compound; case; functional; energy of the S = 0 state relative to the S = 1 state [kJ/mol]; energy of the S = 2 state relative to the S = 1 state [kJ/mol]
gaseous Cr(C9H21OSi)4 (C9H21OSi has SMILES CC(C)(C)[Si](C)([O-])C(C)(C)C); from the C2/c crystal, 2 f.u. per primitive cell, disorder replaced by an ordered model; r²SCAN on an unrelaxed geometry taken from a crystal; 153; 312